Calculations on SnS-type SnGeSe₂ monolayer, GeSe side up and SnSe side down (structure relaxed starting from a polar configuration) with r²SCAN (remark: not checked against measurements) yield a metal-ion effective charge averaged over its polar off-centering of 4.4 e. Calculations on the band of the W-O stretch of O bonded to Hf and three W (mixed with the Hf-O stretch of O bonded to Hf and three W; Hf-O stretch of O bonded to Hf and two W; the highest in wavenumber of 3 such; one mode per cell) at the reacting site after the step HfCl4 → HfCl3* + Cl* on W(110)-(2×1)-O with O in threefold hollows at half-monolayer coverage (supercell cross-section 1.1 nm²) with rev-vdW-DF2 (remark: such values missed their lab check in r2SCAN+rVV10; the product may have lower forms) yield a harmonic wavenumber of 551 1/cm. With HSE06, we obtain for Pt on Al's site in ScAl7N8 in Cm (an ordered alloy, on the 2a site with 4 N neighbours at a mean 1.91 Å, with the pure elements as reservoirs) (remark: a hybrid suits this metal reservoir poorly; not checked against measurements) a formation energy (EF = Eg/2) of 7.02 eV, an energetically most favorable charge state, Fermi level halfway between VBM and CBM of 0.00 e, a defect formation energy at the valence band maximum (q = +2) of 4.41 eV, a defect formation energy at the valence band maximum (q = +1) of 5.25 eV, a defect formation energy at the valence band maximum (q = 0) of 7.02 eV and a defect formation energy at the valence band maximum (q = -1) of 9.76 eV. Calculations on Pt on Al's site in alpha-Al2O3 in R-3c (charge -1, spin 1, about C3 symmetry, nucleus: Al with 6 O at 1.81 to 1.99 Å, 3.59 Å from the atom with the most spin, mean of 3 alike) with PBEsol on HSE06 geometries yield an e²qQ/h of ²⁷Al of -4.37 MHz and a Voronoi atomic spin population ρ of 0.003 electrons. With ωB97M-V//ωB97X-D3(BJ), we obtain for the O-atom transfer Rh(CH₂CHCH₂)(CO)₂(g) + N₂O(g) → RhO(CH₂CHCH₂)(CO)₂(g) + N₂(g) (remark: this method missed its lab check on transition metals' reaction enthalpies; a species has a lower, rearranged form) an enthalpy of reaction at 298 K of 23.5 kJ/mol, a Gibbs free energy of reaction at 100 °C and 1 bar of 22.0 kJ/mol, a Gibbs free energy of reaction at 200 °C and 1 bar of 21.6 kJ/mol, a Gibbs free energy of reaction at 300 °C and 1 bar of 21.1 kJ/mol and a Gibbs free energy of reaction at 400 °C and 1 bar of 20.6 kJ/mol. With harmonic transition-state theory on r²SCAN+rVV10//rev-vdW-DF2, we obtain for (CH₃)₃CN ligand loss, Mo((CH₃)₃CN)2(N(CH₃)₂)2(ads) → Mo((CH₃)₃CN)(N(CH₃)₂)2(ads) + (CH₃)₃CN(ads), on Mo(321) with 5.4 Al atoms/nm² preadsorbed (cell cross-section 1.67 nm^2) (remark: the same calculation in rev-vdW-DF2 missed its lab check on clean surfaces' barriers; may be too fast, as any rise to the separated fragments isn't counted) a log10 of the rate constant of the forward reaction in s⁻¹ at 200 °C of 11.9, a log10 of the rate constant of the forward reaction in s⁻¹ at 300 °C of 12.3, a log10 of the rate constant of the forward reaction in s⁻¹ at 400 °C of 12.6 and a log10 of the reactive sticking coefficient at 300 °C of 0.0. Calculations on the gas-phase ligand exchange Rh(EtCp)(CO)2 + AlH3 → RhH(CO)2 + AlH2(EtCp) with transition-state theory with Eckart tunneling on PW6B95-D3(BJ)//ωB97X-D3(BJ) (remark: not checked against measurements) yield a log₁₀ of the rate coefficient in cm³ molecule⁻¹ s⁻¹ at 100 °C in the high-pressure limit of -18.1, a log₁₀ of the rate coefficient in cm³ molecule⁻¹ s⁻¹ at 200 °C in the high-pressure limit of -15.9, a log₁₀ of the rate coefficient in cm³ molecule⁻¹ s⁻¹ at 300 °C in the high-pressure limit of -15.2 and a log₁₀ of the rate coefficient in cm³ molecule⁻¹ s⁻¹ at 400 °C in the high-pressure limit of -14.9. With rev-vdW-DF2//r²SCAN+rVV10, we obtain for the etch step (*O)3Si(OH) + HF(g) + HF(g) → (*O)3SiF + HF(g) + H2O(g) (HF replacing OH, with a second HF as the proton's relay) on amorphous SiO₂ surface bearing 1.4 free OH groups per square nanometer (Si site with initial Si-O bond lengths of 1.62, 1.64, 1.64 and 1.66 Å, cleavage of the 1.62 Å bond, 1.45 nm² surface cell) (remark: r2SCAN+rVV10 missed its lab check on barriers; one patch of a glass that a learned potential made; one site of one small amorphous model; other bonds change too; the surface is metastable, as it has a lower form) a barrier height ΔE‡ above the adsorbed pre-reaction complex of 0.92 eV. Calculations on the reaction Ir(hfac)(CO)2(g) + 1/2 SiH(CH3)3(g) → Ir(s) + 1/2 Si(CH3)3(OC(CF3)(CHC(CF3)(O)))(g) + 1/2 Hhfac(g) + 2 CO(g) (Hhfac: hexafluoroacetylacetone (enol), hfac: hexafluoroacetylacetonate) with rev-vdW-DF2 (remark: this method missed its lab check, putting depositions too far uphill) yield an electronic energy of reaction of 0.82 eV, a free energy of reaction, ΔGr, at 200 °C and a partial pressure of 1 bar for each gas of -0.38 eV, a free energy of reaction, ΔGr, at 300 °C and a partial pressure of 1 bar for each gas of -0.61 eV and a free energy of reaction, ΔGr, at 400 °C and a partial pressure of 1 bar for each gas of -0.84 eV. With harmonic transition-state theory on RPBE//rev-vdW-DF2, we obtain for CNH₂* → CNH* + H* on η2-CuAl(001) (Al/Cu-terminated, axis convention b < c < a) a log10 of the rate constant of the forward reaction in s⁻¹ at 200 °C of 1.0, a log10 of the rate constant of the forward reaction in s⁻¹ at 300 °C of 3.1, a log10 of the rate constant of the forward reaction in s⁻¹ at 400 °C of 4.7 and a log10 of the reverse rate constant in s⁻¹ at 300 °C, per site at unit coverages of 2.2. With LAK on r²SCAN geometries, we obtain for an O atom (bonded to 4 In; 3.44 Å from the defect) at an O vacancy holding two H (charge +2; as one H on metal and a hydroxyl; the missing O was bonded to 1 In and 2 Ga; nearest metals Ga at 1.9 Å, Ga at 2.2 Å, In at 2.8 Å, In at 3.4 Å and In at 3.5 Å) in amorphous InGaZnO_x (In/Ga/Zn molar ratio 3/1/1) (remark: such values missed their lab check; a learned potential made the glass) a ¹⁷O quadrupolar coupling constant C_Q of 1.38 MHz. Calculations on Mn on Ti's site in tetragonal SrTiO3 in I4/mcm (charge 0, spin 3/2, about C1 symmetry, nucleus: O with 1 Ti at 1.91 Å, 1 Mn at 1.96 Å and 3 Sr at 2.68 to 2.77 Å, 1.96 Å from the atom with the most spin) with HSE06 (remark: some of the distortion may be the host's own; its structure isn't quite that of the measured centre) yield a ¹⁷O A-tensor eigenvalue of smallest magnitude of -0.99 MHz, a ¹⁷O principal hyperfine coupling constant (middle by magnitude) of -1.11 MHz, a largest-magnitude principal value of the ¹⁷O hyperfine tensor of 4.37 MHz and a core spin-polarisation contribution to A_iso(¹⁷O) of -0.17 MHz. Calculations on a loss peak (mostly the O-H stretch of hydrogen-bonded OH bonded to Hf) in the infrared difference spectrum (after less before, reacting groups only, field normal to the surface, 20 cm-1 line width) of the step O-H* + HfCl4 → O-HfCl3* + HCl on amorphous HfO₂ surface with 6.7 OH groups per nm² (supercell cross-section 1.2 nm²) with r²SCAN+rVV10 (remark: not checked against measurements; one small patch, and a learned potential made the glass; the product may have lower forms) yield a per-cell reduction in infrared intensity IIR, from peak height as a single-line equivalent of 35 km/mol. Calculations on substitutional yttrium on an titanium site in a-Ti₃₅Al₁₅N₅₀ (sample mean, one value per site) with PBEsol on r²SCAN geometries (remark: not checked against measurements; a learned potential made the glass; only 1 site gave a value; sites were chosen for an easy hop of the host's atom) yield a binding energy of the solute–V_Ti pair at neighbouring sites (positive = bound) of 1.07 eV. With PBEsol, we obtain for the band of the wag of NH2 bonded to Si (mixed with the Si-N stretch of NH2 bonded to Hf and Si; one mode per cell) at the reacting site after the step N-H* + N-Hf(NH2)3* → (N)2Hf(NH2)2* + NH3 (earlier: HfCl4 binds at N-H and loses Cl as HCl, then NH3 replaces the grafted group's Cl with NH2, releasing HCl (three times)) on β-Si₃N₄(0001) (NH₂: 6.0 nm⁻², NH: 6.0 nm⁻²) (supercell cross-section 1.5 nm²) (remark: not checked against measurements; the product may have lower forms) an IR intensity per cell with the field normal to the surface of 0.2 km/mol. With ωB97X-D3(BJ), we obtain for the entrance-channel complex of the gas-phase Sn(CH₃)Cl₃ + Al(CH₃)₃ → Sn(CH₃)₂Cl₂ + Al(CH₃)₂Cl exchange reaction (spin singlet) a Sn–Cl distance (bond broken in the reaction) of 2.34 Å, a Mayer bond order (MBO) of the Sn–Cl bond cleaved during the reaction of 0.83, an Al–C distance (bond broken in the reaction) of 1.97 Å, a Mayer bond order (MBO) of the Al–C bond cleaved during the reaction of 1.02, a distance between the Sn and C atoms that become bonded in the reaction of 3.44 Å and a Sn-C MBO (bond formed on reaction) of 0.05. With HSE06, we obtain for interstitial H (charge 0; as H on metal; nearest metals Zn at 1.7 Å, Ga at 2.8 Å, Ga at 2.8 Å, Zn at 3.0 Å and Zn at 3.1 Å) in amorphous In-Ga-Zn oxide (In:Ga:Zn = 1:3:2) (remark: not checked against measurements; a learned potential made the glass; the structure isn't a minimum in HSE06) an energy relative to the mean of the two neighbouring charge states, positive if this form is never stable, counting only the hydride at -1 of 1.80 eV. Calculations on an N atom (bonded to 2 C and Sn; one of 2 alike) of intact adsorbed Sn(NMe2)4 on adsorbate-free Ge(100) with buckled Ge-Ge dimers in a p(2×2) arrangement (at a coverage of 0.78/nm²) with HSE06 ΔSCF on r²SCAN+rVV10 geometries (remark: not checked against measurements; at best metastable, as a reacted form is lower; less sure, as electrons probably drifted into a level that the hole pulls down) yield a N 1s XPS peak shift in binding energy, referenced to the N site bonded to 2 C and Sn in the gas-phase TDMASn precursor of -0.07 eV. With r²SCAN, we obtain for vacancy-assisted chromium migration in titanium disilicide (TiSi₂) in Cmcm, no. 63 (replacing titanium, paired with a titanium vacancy, with a < c < b) a chromium Bader net charge in the minimum-energy state of 0.62 e, a magnetic moment of Cr in the lowest-energy state of 1.88 Bohr magnetons, a defect relaxation volume in the ground state of -8.6 Å^3 and a d_min(Cr-Si) in the lowest-energy configuration of 2.48 Å. Calculations on a Zn atom (bonded to 3 O at 1.85 to 1.89 Å) in amorphous InGaZnO_x (In/Ga/Zn molar ratio 1/3/6) (no defects, quench #5) with r²SCAN with semicore states (remark: such values missed their lab check; a learned potential made the glass) yield a zinc-67 quadrupolar coupling C_Q of 62.5 MHz. Calculations on the ligand transfer F* + Si(CH3)4 → CH3* + SiF(CH3)3, which hands CH3 to the added Zr atom (originally bonded to 6 F) on β-ZrF4(100) with one added ZrF4 unit (1.54 nm² cell) with rev-vdW-DF2//r²SCAN+rVV10 (remark: r2SCAN+rVV10 missed its lab check on barriers; a lower path may exist) yield a barrier height measured from the adsorbed state of 1.47 eV, a saddle-point energy relative to the separated reactants of 1.19 eV, a barrier for the reverse step, starting from the adsorbed products of 1.13 eV and an overall activation energy with desorption included, taken as the largest climb from any state to a later one of 1.47 eV. With r²SCAN-D4//ωB97X-D3(BJ), we obtain for the gas-phase dissociative ionization e⁻ + TiCl3(dmae) → TiCl2(dmae)⁺ + Cl + 2 e⁻ (dmae: 2-dimethylaminoethoxo) (remark: not checked against measurements) an Eth (thermochemical, 0 K) of 10.23 eV. With optB88-vdW//rev-vdW-DF2, we obtain for the reaction Rh(acac)(cod)* → Rh(cyclo[CCH2CH2CHCHCH2CH2CH])(acac)* + H* on Rh(211) precovered with 5.6 CH3 per nm² (1.78 nm² cell, acac: acetylacetonate, cod: 1,5-cyclooctadiene) (remark: the same calculation in rev-vdW-DF2 missed its lab check on clean surfaces' barriers) an activation energy from the adsorbed reactant of 0.40 eV and an ETS relative to the gas-phase reactant of -0.71 eV. With RPBE, we obtain for a 4-atom Mg cluster on Ta(110) (unreacted with the surface) (remark: the same calculation in r2SCAN+rVV10 missed its lab check; a larger cell may hold a lower, longer shape) an energy of the non-flat (heaped or upright) geometry referenced to the flat-lying geometry of 1.13 eV. With HSE06, we obtain for interstitial H near the interface of HfO2 on GaN(0001) (3.9 Å into the amorphous HfO2 from interface 1, the Ga face, (0001), of GaN against HfO2, bonded to 1 O at charge +1, bonded to 3 Hf at charge -1, Fermi level at the VBM of GaN, against H2 molecules) (remark: one site in one model; its depth differs with its charge; not checked against measurements) a ΔHf (q = -1) of 2.92 eV. With HSE06, we obtain for the complex formed by vanadium substituting for silicon and a carbon monovacancy in 4H-carborundum (hh configuration (C at an h site, Si at an h site), magnetic moment 1 μB in charge state 0 and 0 μB in charge state -1) (remark: the spin is unsure; a lower electronic state was found; such energies were too low in their lab check) a vertical emission energy for radiative electron capture at charge state 0 of 0.78 eV, a vertical photoionization energy for electron emission from charge state -1 of 2.02 eV, a vertical emission energy for radiative capture of a hole by the defect in charge state -1 of 1.12 eV and an E_opt (vertical), hole photoionization to the valence band from charge 0 of 2.36 eV. With PBEsol, we obtain for tetragonal (P42/nmc) Hf0.5Zr0.5O2 with Sc on 9.38% of the cation sites and P on 9.38% of the cation sites (stress-free, one quasi-random Hf13Zr13Sc3P3O64 cell) (remark: not checked against measurements; the tetragonal cell is distorted, and is tetragonal only on average; the cell is held, and may deform if free) a one third of the trace of the optical dielectric tensor of 5.07. Calculations on the (Be_Ga–Hᵢ) defect complex in beta-gallium sesquioxide (charge +1, spin 1/2, on the Ga site with 4 O at a mean 1.84 Å, about C1 symmetry, nucleus: Ga with 4 O at 1.81 to 1.93 Å, 1.93 Å from the atom with the most spin) with DD-PBE0 on HSE06 geometries yield a CQ(⁶⁹Ga) of 31.1 MHz and a Voronoi atomic spin population ρ of -0.007 electrons. Calculations on Ir dissolved in zirconium disilicide (ZrSi₂) in Cmcm, no. 63 (chemical potentials bounded by the elemental phases or spontaneous vacancy formation, competing compounds not considered) with RPBE on r²SCAN geometries (remark: the same calculation in r2SCAN missed its lab check; this route is in doubt) yield an equilibrium Ea for Zr-vacancy-assisted diffusion from the ground-state site, Zr-rich of 9.59 eV and an equilibrium activation energy for diffusion by the Zr vacancy mechanism, relative to its most stable site (Si-rich limit) of 6.19 eV. With PBEsol on r²SCAN geometries, we obtain for vanadium substituting for iridium in iridium monosilicide (IrSi) in Pnma, no. 62 (remark: not checked against measurements) a solution energy of V relative to bulk V and bulk Ir of 0.74 eV. With r²SCAN, we obtain for an O atom (bonded to 2 Ga and 1 Zn; 3.31 Å from the defect) at an O vacancy (charge 0; the missing O was bonded to 1 Ga and 3 Zn; nearest metals Ga at 1.6 Å, Zn at 1.7 Å, Zn at 2.6 Å, Zn at 2.8 Å and Ga at 3.2 Å) in amorphous Ga-Zn oxide (Ga:Zn = 1:5) (remark: such values missed their lab check; a learned potential made the glass; the sign means little, as η is near 1) a ¹⁷O quadrupolar coupling constant C_Q of -4.97 MHz and a quadrupolar asymmetry parameter ηQ of 0.92. Calculations on a t-Hf₀.₅Zr₀.₅O₂ (101) slab in vacuum (P42/nmc, 6 cation layers) (indexed on a 3.6 × 3.6 × 5.2 Å cell, Hf and Zr in alternate planes, bare, doped with 1 Ta for Hf and 1 N for O per 45 Å² cell, dopants in the second cation layer) with one-shot HSE06 on r²SCAN+rVV10 orbitals and geometries (remark: not checked against measurements; the doped film is only metastable; the k-mesh can miss a band edge) yield a depth of the valence band maximum below the vacuum level of the face near the dopants of 6.78 eV, a VBM depth below the far-side vacuum level of 7.90 eV, an electron affinity (EA) at the face closest to the dopants of 2.05 eV, an electron affinity Eea of the film face away from the dopants of 3.18 eV and a theoretical Eg (counting any surface states) of 4.7 eV.